With HSE06 hybrid DFT, we obtain for tetragonal Ga$_{2}$Ti$_{2}$La [I4/mmm] a calculated band gap of 0.00 eV. Calculations on monoclinic AuNCO [P2$_{1}$/m] with DFT-LDA yield a calculated band gap of 2.19 eV.